DFT results

PBE gives the (100) face of AgAu₅ (C2/m) (7.2 Å thick) a work function of 5.10 eV.

SevenNet-l3i5 (machine-learned potential) predicts that the (100) surface of NbWSi4 (C2/m) (4.0 Å film) has a surface energy of 1.25 J/m².

r2SCAN gives the (11-20) surface of CuPt-ordered Ga2AsSb (R3m) (10.4 Å film) a calculated band gap of 0.77 eV. As measured, bulk GaAs0.5Sb0.5 (alloy, F-43m) has a band gap of 0.81 eV.

r2SCAN gives a neutral Ge vacancy in a sheet of GeSb2Te4 (28-atom cell) (remark: doubtful) a net spin moment of the cell of 0.211 μB and a largest spin moment on one atom of 0.020 μB.